Computed values

ωB97X-D3(BJ) gives the reactant complex of the gas-phase ligand exchange PtH2(CH3)Cp + AlH3 → PtH3Cp + AlH2(CH3) (S = 0) a scissile Pt–C bond distance of 2.07 angstrom, a Mayer bond order of the Pt–C bond broken in the reaction of 0.90, a scissile Al–H bond distance of 1.60 angstrom, a Mayer bond order of the Al–H bond broken in the reaction of 0.93, a d(Pt–H) for the bond formed by the reaction of 3.31 angstrom and a Mayer bond order of the Pt–H bond formed in the reaction of 0.00. ωB97X-D3(BJ) predicts that the reactant complex of the gas-phase protolysis Pt(CH3)2(cod) + HBr → Pt(CH3)(cod)Br + CH4 (singlet; cod: 1,5-cyclooctadiene) has a scissile Pt–C bond distance of 2.06 angstrom, a Mayer bond order of the Pt–C bond broken in the reaction of 0.98, a scissile H–Br bond distance of 1.46 angstrom, a Mayer bond order of the H–Br bond broken in the reaction of 0.80, a d(Pt–Br) for the bond formed by the reaction of 3.61 angstrom and a Mayer bond order of the Pt–Br bond formed in the reaction of 0.12. ωB97X-D3(BJ) predicts that the reactant complex of the gas-phase ligand exchange PtH(CH3)2Cp + AlH3 → PtH2(CH3)Cp + AlH2(CH3) (S = 0) has a scissile Pt–C bond distance of 2.07 angstrom, a Mayer bond order of the Pt–C bond broken in the reaction of 0.93, a scissile Al–H bond distance of 1.60 angstrom, a Mayer bond order of the Al–H bond broken in the reaction of 0.93, a d(Pt–H) for the bond formed by the reaction of 3.30 angstrom and a Mayer bond order of the Pt–H bond formed in the reaction of 0.00.